Computed values

* V_O + N near the interface of a-SiO2 on a-InGaZnO4, 3.3 Å from interface 1 on the amorphous InGaZnO4 side: DFT-r2SCAN (remark: one site in one model; one charge is only metastable; the glass itself may hold the carrier; includes a wider rearrangement of the stack; an unsure charge correction; its depth differs with its charge; the same calculation in HSE06 missed its lab check) transition level above valence band of amorphous InGaZnO4 (+3/+2) 1.57 eV
* O vacancy with added NH near the a-Al2O3/a-InGaZnO4 interface, 6.4 Å from interface 1 on the amorphous InGaZnO4 side: TASK (remark: one site in one model; the passivant doesn't stay bonded at the defect; includes a wider rearrangement of the stack; the same calculation in HSE06 missed its lab check) transition level above valence band of amorphous InGaZnO4 (+4/0) 1.07 eV